According to LDA, the (100) surface plane of yttrium iridium gallium silicide (YIr₂GaSi) (P4/nmm) (thickness t = 10.2 Å) has a vacuum work function of 4.4 eV.
At the GGA-PBEsol level, a neutral Pd interstitial in palladium thallium fluoride (PdTl₂F₅) (P4/mmm) (relative to the pure elements, supercell of 32 atoms) shows a formation energy E_f of 1.5 eV.
At the SevenNet-0 (machine-learned potential) level, the (112̄0) surface plane of tantalum titanium oxide (TaTi₂O₆) (P3̄1m) (thickness t = 5.0 Å) shows a surface energy σ of 0.8 J/m^2.
According to r²SCAN, the (110) surface of thortveitite-type Ca2As2O7 (C2/m) (16.6 Å film) (remark: doubtful: the cells may differ in a second way, such as a distortion that only some of them made, so their differences needn't come from the stated change) has an ionization potential of 6.9 eV.
At the GGA-PBEsol level, Pt substituting for Cu in CuPN2 (I-42d) (1 in 8) shows a net magnetic moment of the simulation cell (spin only) of 0.998 μ_B and a largest single-site spin moment (m_max) of 0.425 μ_B.
According to r²SCAN+D3(BJ), Nb4TeS7 (P3m1) has an E_f of -1.1 eV per atom.
At the r²SCAN level, a neutral Cu-on-Al antisite in CaCu2Al (P63/mmc) (32-atom cell, from the pure elements) (remark: doubtful) shows a formation energy E_f of 0.9 eV.
At the r²SCAN level, titanium vanadium carbide (Ti₂V₂C₃) (C2/m) shows an a-axis length of 10.07 angstrom, a b of 3.025 angstrom, a cell length c of 5.121 angstrom, a theoretical density of 5.126 g cm⁻³, an average nearest-neighbor distance ⟨dNN⟩ of 2.038 angstrom and a β (conventional cell) of 104.0 °.
At the GGA-PBEsol level, a N substitutional on H in perovskite LiNiH₃ (on 1 of 24 sublattice sites) shows an a-axis length of 3.240 angstrom, an average nearest-neighbor distance at the 2-coordinate dopant site of 1.732 angstrom and a volume change per atom of 2.854 %.
According to r²SCAN+D3(BJ), a neutral Zn vacancy (site 4 of 5) in Cd5Zn5S8Se2 (Cm) (40-atom cell, from the pure elements) (remark: doubtful: it includes the strain energy of another functional's geometry) has a formation energy E_f of 4.1 eV.
According to HSEsol, an Y substitutional on In in indium monoantimonide-I (on 1 of 16 sublattice sites) has a theoretical widest DOS gap near the Fermi level EF of 0.737 eV and a theoretical highest occupied to lowest unoccupied eigenvalue gap of 0.737 eV. As measured, undoped InSb (ZnS type, F-43m) has a band gap of 0.17 eV (298 K).
At the optPBE-vdW level, Sc₂Co₇NiAl₂ intermetallic (Cmm2) (small pair separation) (remark: doubtful: it includes the strain energy of another functional's geometry) shows a defect pairing energy (negative when pairing is favourable) of -0.033 eV.